DFT results

K2NiCl4 (No. 139) by AM05 (remark: doubtful: it includes the strain energy of another functional's geometry) → heat of formation -1.44 eV atom⁻¹
Hf2PbC MAX phase (11-20) surface, 6.7 Å thick film by r²SCAN → average nearest-neighbor distance 2.395 angstrom, slab thickness d between the centres of the outermost atoms 5.232 angstrom, shortest nearest-neighbor distance 2.137 angstrom
Cs2SnBr4I2 (100) surface (No. 139), 4.0 Å thick film by GGA-PBEsol → CBM depth below vacuum 4.67 eV
Y3Pd8Cu (Cm), neutral Pd vacancy (site 2 of 4), 36-atom cell by MS-PBEl → average DOS within approximately ±0.4 eV of the Fermi level 0.500 states/eV per atom